r2SCAN run on Y6Ge2SbSe3 in P-1, neutral antimony antisite on the selenium site (site 1 of 2), relative to the pure elements, supercell of 36 atoms finished: E_form = 1.75 eV
SG4 run on ZrTaSn2S8 in P2/m, neutral missing sulfur atom (site 1 of 4), relative to the pure elements, supercell of 24 atoms (remark: doubtful: it includes the strain energy of another functional's geometry) finished: E_form = 1.71 eV
HSE06 run on Mo3SnS6Se2 in P3m1, neutral missing sulfur atom (site 6 of 6), relative to the pure elements, supercell of 36 atoms (remark: doubtful: it includes the strain energy of another functional's geometry) finished: E_form = 3.38 eV
PBEsol run on IrGeP in Pmn2_1, neutral missing germanium atom, relative to the pure elements, supercell of 24 atoms finished: E_form = 2.90 eV
TM run on AuSnSb in P3m1, neutral missing gold atom, relative to the pure elements, supercell of 27 atoms (remark: doubtful: it includes the strain energy of another functional's geometry) finished: E_form = 0.69 eV
r2SCAN run on CdSn7O8 in Pmm2, neutral hydrogen interstitial, relative to the pure elements, supercell of 32 atoms (remark: doubtful: it includes the strain energy of another functional's geometry) finished: E_form = 0.05 eV
HSE06 run on Mg2Au4AgAl in R-3m, neutral missing magnesium atom, relative to the pure elements, supercell of 32 atoms (remark: doubtful: it includes the strain energy of another functional's geometry) finished: E_form = 1.47 eV
PBEsol run on Ni9Zn2Sb in P4/mmm, neutral missing antimony atom, relative to the pure elements, supercell of 48 atoms finished: E_form = 3.02 eV